Computed values

- LiBaVO4 (Cc): r²SCAN density 4.07 g/cm³, energy above competing phases 26 meV/atom, cohesive energy 5.70 eV/atom
- hexagonal SnTlSr (P63mc): phonons alone in r2SCAN, at 300 K mean free path of electrons at 300 K in r2SCAN 5.2 nm
- tetragonal ThBiTe (P4/nmm): vdW-DF-cx density 10.32 g/cm³, energy above competing phases -34 meV/atom, states at Fermi level 0.50 per eV per atom
- orthorhombic CuRbTe (Pmma): r2SCAN+rVV10 formation energy -0.63 eV per atom
- rhombohedral AlBiO3 (R3c): HSE06 formation energy -2.08 eV per atom
- monoclinic Cd2OF2 (Cc): rev-vdW-DF2 calculated band gap 1.02 eV
- rhombohedral NaRbI2 (R-3m): r2SCAN+rVV10 density 3.75 g/cm³, energy above competing phases 18 meV/atom, cohesive energy 2.79 eV/atom
- rhombohedral Lu2GeTe (R-3m): PBEsol phonon-limited resistivity at 300 K along the best direction 22.85 μΩ cm, ratio of the highest to the lowest resistivity by direction 1.07, phonon-limited resistivity at 77 K by Ziman's formula 3.90 μΩ cm, rise of the phonon-limited resistivity with temperature at 300 K 0.36 % per K, Drude lifetime of the electrons at 300 K 30.9 fs, plasma energy in PBEsol 2.60 eV
- orthorhombic ZrCs2SeCl4 (Immm): HSE06 calculated least direct gap 2.88 eV
- hexagonal MgPo (P63mc): r2SCAN with spin-orbit coupling spin splitting at the valence edge in r2SCAN 3 meV, Rashba coefficient of the valence edge in r2SCAN 0.20 eV Å, share of the valence edge's spins on one axis in r2SCAN 50 %, overall share of the valence edge's spins on one axis in r2SCAN 50 %, spin splitting at the conduction edge in r2SCAN 0.000 meV
- cubic Laves phase Al2La (Fd-3m): r²SCAN net magnetic moment 0.00 μB per atom
- orthorhombic Bi2SnFr2 (Cccm): r2SCAN+rVV10 formation energy -0.36 eV per atom